First-principles data

With band alignment in G0W0 (on r2SCAN's bands), we obtain for the (11-1) surface of Cs2HfI4Br2 (C2/m) (against: water) (remark: about 0.4 eV more on a face of like energy) a margin for making oxygen at pH 7 by G0W0 of 1.85 eV.